First-principles data

crystal & case & method & remark & out-of-plane IR intensity per cell [km/mol] \\
\hline
a-SiO$_2$ with 4.1 surface OH sites per nm² & band of the symmetric Si-O stretch of OH bonded to Si (mixed with the Si-O stretch of OH bonded to Si; motion of the slab's own bonds; one mode per cell), in-plane cell area of 1.5 nm² & HSE06-D3(BJ) & not checked against measurements; one small patch, and a learned potential made the glass & 27 \\
clean (2 × 1) Si(001) surface & band of the scissor of PH2 bonded to Si (one mode per cell) at the reacting site after the step PH3(g) → PH2* + H* (at the two atoms of one dimer (bare Si and bare Ge)), in-plane cell area of 2.4 nm² & rev-vdW-DF2 & not checked against measurements; the product may have lower forms & 1.4 \\